Computed values

With RPBE//rev-vdW-DF2, we obtain for the reaction Ni(CH2CHCH2)2* → Ni(CH2CHCH2)* + CH2CHCH2* on Ni-terminated δ-Ni2Si(100) (axes b < a < c) precovered with 2.9 CH2CHCH2 per nm² (1.05 nm² cell) (remark: the saddle has no imaginary mode on a rigid slab; the reactant is unbound in this method, so this means little) an activation barrier from the adsorbed reactant of 0.98 eV.
Calculations on rocksalt-structured AlN with 16.7% of its cation sites taken by B and 16.7% by Lu (zero pressure, one Al32B8Lu8N48 SQS) with r2SCAN+rVV10 yield an effective coordination number of N of 3.1 and a mean bond length of N of 1.784 Å.
With DD-PBE0 on HSE06 geometries, we obtain for the oxygen vacancy neighboring a copper dopant on a zinc site in wurtzite zinc oxide [P63mc] (charge 0, spin 1/2, about Cs symmetry, nucleus: O with 4 Zn at 1.97 to 2.01 Å, 3.12 Å from the atom with the most spin) (remark: this charge is never the stable one) an isotropic ¹⁷O hyperfine coupling a of -1.76 MHz, an axial ¹⁷O hyperfine coupling b (A∥ = a + 2b) of -1.08 MHz and a net spin on the atom (in its Voronoi cell) of 0.005 electrons.
Calculations on the reaction WF6 → WF5* + F* (dissociative adsorption) on bare TiN(100) surface (slab model with a 1.16 nm² lateral cell) with rev-vdW-DF2//r2SCAN+rVV10 (remark: not checked against measurements; its electronic state is in doubt) yield an adsorption energy before reaction (negative if bound) of -2.94 eV.